When NbNiTe5 [Cmcm] (r2SCAN structure, axes a < b < c) is calculated with r2SCAN + Boltzmann transport with a constant relaxation time (remark: this method missed its lab check on Hall coefficients for a constant mean free path; without dispersion, so weakly bound layers or chains may lie too far apart; a component's sign depends on the scattering that is assumed; so anisotropic that a polycrystal's value can lie far from the mean), the ordinary weak-field Hall coefficient at 295 K (negative if electron-like) (field along a) is -28.8 ×10⁻¹⁰ m³/C, the ordinary weak-field Hall coefficient at 295 K (negative if electron-like) (field along b) is 4.95 ×10⁻¹⁰ m³/C, the ordinary weak-field Hall coefficient at 295 K (negative if electron-like) (field along c) is -2.16 ×10⁻¹⁰ m³/C and the ordinary weak-field Hall coefficient at 295 K (negative if electron-like) (averaged over directions) is -8.66 ×10⁻¹⁰ m³/C.
We ran r2SCAN + Boltzmann transport with a constant relaxation time on Ti2PbC [P63/mmc] (r2SCAN structure) (remark: this method missed its lab check on Hall coefficients for a constant mean free path; so anisotropic that a polycrystal's value can lie far from the mean) and found that its ordinary weak-field Hall coefficient at 295 K (negative if electron-like) (field along a) is -5.32 ×10⁻¹⁰ m³/C, its ordinary weak-field Hall coefficient at 295 K (negative if electron-like) (field along c) is -2.10 ×10⁻¹⁰ m³/C and its ordinary weak-field Hall coefficient at 295 K (negative if electron-like) (averaged over directions) is -4.24 ×10⁻¹⁰ m³/C.
We ran HSE06 + Boltzmann transport with a constant mean free path on B19 WIr (r²SCAN meta-GGA geometry, axes labelled c, a, b from longest to shortest) (remark: the same calculation in r2SCAN missed its lab check) and found that its ordinary weak-field Hall coefficient at 295 K (negative if electron-like) (field along a) is 1.94 ×10⁻¹⁰ m³/C, its ordinary weak-field Hall coefficient at 295 K (negative if electron-like) (field along b) is 1.77 ×10⁻¹⁰ m³/C, its ordinary weak-field Hall coefficient at 295 K (negative if electron-like) (field along c) is 0.709 ×10⁻¹⁰ m³/C and its ordinary weak-field Hall coefficient at 295 K (negative if electron-like) (averaged over directions) is 1.47 ×10⁻¹⁰ m³/C.
We ran HSE06 + Boltzmann transport with a constant relaxation time on Ca₃Au₄ [R-3, no. 148] (after r2SCAN structural relaxation) (remark: the same calculation in r2SCAN missed its lab check on Hall coefficients for a constant mean free path) and found that its ordinary weak-field Hall coefficient at 295 K (negative if electron-like) (field along a) is -1.20 ×10⁻¹⁰ m³/C, its ordinary weak-field Hall coefficient at 295 K (negative if electron-like) (field along c) is -5.11 ×10⁻¹⁰ m³/C and its ordinary weak-field Hall coefficient at 295 K (negative if electron-like) (averaged over directions) is -2.51 ×10⁻¹⁰ m³/C.
We ran PBEsol + Boltzmann transport with a constant mean free path on orthorhombic PdGe (r²SCAN meta-GGA geometry, axes labelled c, a, b from longest to shortest) (remark: the same calculation in r2SCAN missed its lab check; a component's sign depends on the scattering that is assumed) and found that its ordinary weak-field Hall coefficient at 295 K (negative if electron-like) (field along a) is -0.657 ×10⁻¹⁰ m³/C, its ordinary weak-field Hall coefficient at 295 K (negative if electron-like) (field along b) is -2.80 ×10⁻¹⁰ m³/C, its ordinary weak-field Hall coefficient at 295 K (negative if electron-like) (field along c) is -0.115 ×10⁻¹⁰ m³/C and its ordinary weak-field Hall coefficient at 295 K (negative if electron-like) (averaged over directions) is -1.19 ×10⁻¹⁰ m³/C.
We ran r2SCAN + SOC + Boltzmann transport with a constant relaxation time on Ni₁₃In₉ [C2/m, no. 12] (structure optimized with r2SCAN, axes chosen so that a > c > b) (remark: the same calculation in r2SCAN missed its lab check on Hall coefficients for a constant mean free path) and found that its ordinary weak-field Hall coefficient at 295 K (negative if electron-like) (averaged over directions) is -0.658 ×10⁻¹⁰ m³/C.
When TaCoSi [Pnma] (r2SCAN structure, axes b < a < c) is calculated with HSE06 + Boltzmann transport with a constant relaxation time (remark: the same calculation in r2SCAN missed its lab check on Hall coefficients for a constant mean free path; the mean Hall coefficient's sign depends on the scattering that is assumed), the ordinary weak-field Hall coefficient at 295 K (negative if electron-like) (field along a) is -30.3 ×10⁻¹⁰ m³/C, the ordinary weak-field Hall coefficient at 295 K (negative if electron-like) (field along b) is 1.34 ×10⁻¹⁰ m³/C, the ordinary weak-field Hall coefficient at 295 K (negative if electron-like) (field along c) is -12.9 ×10⁻¹⁰ m³/C and the ordinary weak-field Hall coefficient at 295 K (negative if electron-like) (averaged over directions) is -13.9 ×10⁻¹⁰ m³/C.
We ran HSE06 + Boltzmann transport with a constant mean free path on ScNi2In [Fm-3m] (r2SCAN structure) (remark: the same calculation in r2SCAN missed its lab check) and found that its ordinary weak-field Hall coefficient at 295 K (negative if electron-like) is 0.881 ×10⁻¹⁰ m³/C.
We ran r2SCAN + SOC + Boltzmann transport with a constant mean free path on Sc₄Rh₇Ge₆ [Im-3m, no. 229] (after r2SCAN structural relaxation) (remark: the same calculation in r2SCAN missed its lab check) and found that its ordinary weak-field Hall coefficient at 295 K (negative if electron-like) is 4.07 ×10⁻¹⁰ m³/C.
When Pd₂As [Cmc2₁, no. 36] (relaxed using the r2SCAN functional, a the shortest axis and b the longest) is calculated with LAK + Boltzmann transport with a constant mean free path (remark: the same calculation in r2SCAN missed its lab check), the ordinary weak-field Hall coefficient at 295 K (negative if electron-like) (field along a) is -10.6 ×10⁻¹⁰ m³/C, the ordinary weak-field Hall coefficient at 295 K (negative if electron-like) (field along b) is 1.39 ×10⁻¹⁰ m³/C, the ordinary weak-field Hall coefficient at 295 K (negative if electron-like) (field along c) is 3.06 ×10⁻¹⁰ m³/C and the ordinary weak-field Hall coefficient at 295 K (negative if electron-like) (averaged over directions) is -2.04 ×10⁻¹⁰ m³/C.
When BaSn [Cmcm, no. 63] (r2SCAN-optimized geometry with lattice parameters c < a < b) is calculated with HSE06 + Boltzmann transport with a constant mean free path (remark: the same calculation in r2SCAN missed its lab check; the mean Hall coefficient's sign depends on the scattering that is assumed; so anisotropic that a polycrystal's value can lie far from the mean), the ordinary weak-field Hall coefficient at 295 K (negative if electron-like) (field along a) is -60.0 ×10⁻¹⁰ m³/C, the ordinary weak-field Hall coefficient at 295 K (negative if electron-like) (field along b) is 39.7 ×10⁻¹⁰ m³/C, the ordinary weak-field Hall coefficient at 295 K (negative if electron-like) (field along c) is -58.0 ×10⁻¹⁰ m³/C and the ordinary weak-field Hall coefficient at 295 K (negative if electron-like) (averaged over directions) is -26.1 ×10⁻¹⁰ m³/C.
We ran HSE06 + Boltzmann transport with a constant relaxation time on ZrRhSn [P-62m, no. 189] (after r2SCAN structural relaxation) (remark: the same calculation in r2SCAN missed its lab check on Hall coefficients for a constant mean free path; so anisotropic that a polycrystal's value can lie far from the mean; numerically unsure, as it hardly conducts in one direction) and found that its ordinary weak-field Hall coefficient at 295 K (negative if electron-like) (field along a) is 11.0 ×10⁻¹⁰ m³/C, its ordinary weak-field Hall coefficient at 295 K (negative if electron-like) (field along c) is 28.8 ×10⁻¹⁰ m³/C and its ordinary weak-field Hall coefficient at 295 K (negative if electron-like) (averaged over directions) is 16.9 ×10⁻¹⁰ m³/C.
We ran r2SCAN + SOC + Boltzmann transport with a constant relaxation time on Pd₅AlI₂ [I4/mmm, no. 139] (after r2SCAN structural relaxation) (remark: the same calculation in r2SCAN missed its lab check on Hall coefficients for a constant mean free path; without dispersion, so weakly bound layers or chains may lie too far apart; so anisotropic that a polycrystal's value can lie far from the mean) and found that its ordinary weak-field Hall coefficient at 295 K (negative if electron-like) (field along a) is 0.907 ×10⁻¹⁰ m³/C, its ordinary weak-field Hall coefficient at 295 K (negative if electron-like) (field along c) is -15.6 ×10⁻¹⁰ m³/C and its ordinary weak-field Hall coefficient at 295 K (negative if electron-like) (averaged over directions) is -4.58 ×10⁻¹⁰ m³/C.
We ran LAK + Boltzmann transport with a constant relaxation time on ZrRhGa [P-62m, no. 189] (after r2SCAN structural relaxation) (remark: the same calculation in r2SCAN missed its lab check on Hall coefficients for a constant mean free path; so anisotropic that a polycrystal's value can lie far from the mean) and found that its ordinary weak-field Hall coefficient at 295 K (negative if electron-like) (field along a) is -1.75 ×10⁻¹⁰ m³/C, its ordinary weak-field Hall coefficient at 295 K (negative if electron-like) (field along c) is 6.40 ×10⁻¹⁰ m³/C and its ordinary weak-field Hall coefficient at 295 K (negative if electron-like) (averaged over directions) is 0.970 ×10⁻¹⁰ m³/C.
When Bi₇Cu₄S₁₂ [C2/m, no. 12] (structure optimized with r2SCAN, axes chosen so that a > c > b) is calculated with r2SCAN + SOC + Boltzmann transport with a constant relaxation time (remark: the same calculation in r2SCAN missed its lab check on Hall coefficients for a constant mean free path; a component's sign depends on the scattering that is assumed; so anisotropic that a polycrystal's value can lie far from the mean), the ordinary weak-field Hall coefficient at 295 K (negative if electron-like) (averaged over directions) is -22.2 ×10⁻¹⁰ m³/C.
We ran r2SCAN + Boltzmann transport with a constant relaxation time on Mo₂GaC MAX phase [P6₃/mmc, no. 194] (after r2SCAN structural relaxation) (remark: this method missed its lab check on Hall coefficients for a constant mean free path; the mean Hall coefficient's sign depends on the scattering that is assumed; so anisotropic that a polycrystal's value can lie far from the mean) and found that its ordinary weak-field Hall coefficient at 295 K (negative if electron-like) (field along a) is -0.510 ×10⁻¹⁰ m³/C, its ordinary weak-field Hall coefficient at 295 K (negative if electron-like) (field along c) is 0.605 ×10⁻¹⁰ m³/C and its ordinary weak-field Hall coefficient at 295 K (negative if electron-like) (averaged over directions) is -0.139 ×10⁻¹⁰ m³/C.
We ran PBEsol + Boltzmann transport with a constant mean free path on L12 YPd₃ (after r2SCAN structural relaxation) (remark: the same calculation in r2SCAN missed its lab check) and found that its ordinary weak-field Hall coefficient at 295 K (negative if electron-like) is 3.12 ×10⁻¹⁰ m³/C.
We ran r2SCAN + Boltzmann transport with a constant mean free path on Bi2Te3-type In₂Te₃ [R-3m, no. 166] (after r2SCAN structural relaxation) (remark: this method missed its lab check; without dispersion, so weakly bound layers or chains may lie too far apart; the bands' parts of the mean Hall coefficient nearly cancel, so unequal scattering could change even its sign; so anisotropic that a polycrystal's value can lie far from the mean) and found that its ordinary weak-field Hall coefficient at 295 K (negative if electron-like) (field along a) is -3.95 ×10⁻¹⁰ m³/C, its ordinary weak-field Hall coefficient at 295 K (negative if electron-like) (field along c) is -17.3 ×10⁻¹⁰ m³/C and its ordinary weak-field Hall coefficient at 295 K (negative if electron-like) (averaged over directions) is -8.42 ×10⁻¹⁰ m³/C.
We ran PBEsol + Boltzmann transport with a constant mean free path on Ti₃Pt₅ [Ibam, no. 72] (relaxed using the r2SCAN functional, a the shortest axis and b the longest) (remark: the same calculation in r2SCAN missed its lab check) and found that its ordinary weak-field Hall coefficient at 295 K (negative if electron-like) (field along a) is 0.697 ×10⁻¹⁰ m³/C, its ordinary weak-field Hall coefficient at 295 K (negative if electron-like) (field along b) is 1.82 ×10⁻¹⁰ m³/C, its ordinary weak-field Hall coefficient at 295 K (negative if electron-like) (field along c) is 2.69 ×10⁻¹⁰ m³/C and its ordinary weak-field Hall coefficient at 295 K (negative if electron-like) (averaged over directions) is 1.74 ×10⁻¹⁰ m³/C.
When InTaSe₂ [P-6m2, no. 187] is calculated with PBEsol + Boltzmann transport with electron-phonon scattering (remark: the same calculation in r2SCAN missed its lab check on Hall coefficients for a constant mean free path; the lattice has imaginary phonons at 295 K in one or more functionals; the phonons aren't converged), the ordinary weak-field Hall coefficient at 295 K (negative if electron-like) (field along a) is 6.84 ×10⁻¹⁰ m³/C, the ordinary weak-field Hall coefficient at 295 K (negative if electron-like) (field along c) is -0.300 ×10⁻¹⁰ m³/C, the ordinary weak-field Hall coefficient at 295 K (negative if electron-like) (averaged over directions) is 4.46 ×10⁻¹⁰ m³/C and the phonon-limited Hall mobility at 295 K (from the means over directions) is 7.1 cm²/(V s).
We ran PBEsol + Boltzmann transport with a constant relaxation time on BaIr₂In₉ [P6/mmm, no. 191] (after r2SCAN structural relaxation) (remark: the same calculation in r2SCAN missed its lab check on Hall coefficients for a constant mean free path) and found that its ordinary weak-field Hall coefficient at 295 K (negative if electron-like) (field along a) is 12.8 ×10⁻¹⁰ m³/C, its ordinary weak-field Hall coefficient at 295 K (negative if electron-like) (field along c) is 17.1 ×10⁻¹⁰ m³/C and its ordinary weak-field Hall coefficient at 295 K (negative if electron-like) (averaged over directions) is 14.3 ×10⁻¹⁰ m³/C.
We ran HSE06 + Boltzmann transport with a constant relaxation time on CsRu₂As₂ [I4/mmm, no. 139] (after r2SCAN structural relaxation) (remark: the same calculation in r2SCAN missed its lab check on Hall coefficients for a constant mean free path; so anisotropic that a polycrystal's value can lie far from the mean) and found that its ordinary weak-field Hall coefficient at 295 K (negative if electron-like) (field along a) is 3.64 ×10⁻¹⁰ m³/C, its ordinary weak-field Hall coefficient at 295 K (negative if electron-like) (field along c) is 6.79 ×10⁻¹⁰ m³/C and its ordinary weak-field Hall coefficient at 295 K (negative if electron-like) (averaged over directions) is 4.69 ×10⁻¹⁰ m³/C.
When NbTe4 [P4/mcc] (r2SCAN structure) is calculated with HSE06 + Boltzmann transport with a constant relaxation time (remark: the same calculation in r2SCAN missed its lab check on Hall coefficients for a constant mean free path; without dispersion, so weakly bound layers or chains may lie too far apart; so anisotropic that a polycrystal's value can lie far from the mean), the ordinary weak-field Hall coefficient at 295 K (negative if electron-like) (field along a) is -7.28 ×10⁻¹⁰ m³/C, the ordinary weak-field Hall coefficient at 295 K (negative if electron-like) (field along c) is -41.8 ×10⁻¹⁰ m³/C and the ordinary weak-field Hall coefficient at 295 K (negative if electron-like) (averaged over directions) is -18.8 ×10⁻¹⁰ m³/C.
We ran r2SCAN + Boltzmann transport with electron-phonon scattering on rock-salt YSb (remark: this method missed its lab check on Hall coefficients for a constant mean free path; without dispersion, so weakly bound layers or chains may lie too far apart; may not be converged) and found that its ordinary weak-field Hall coefficient at 295 K (negative if electron-like) is 2.29 ×10⁻¹⁰ m³/C and its phonon-limited Hall mobility at 295 K is 9.0 cm²/(V s).